DFT results

r2SCAN+rVV10 gives copper (110) surface, bare before adsorption, with 2.8 × 10¹⁴ O atoms/cm² adsorbed (simulation cell with a 0.72 nm² cross-section parallel to the surface) (remark: a rebuilt layer, which a real surface needn't reach; from a provisional projection) a mean O-Cu ICOHP (added O bonded to 4 Cu) of -2.33 eV and a mean O-Cu bond order ICOBI (added O bonded to 4 Cu) of 0.28.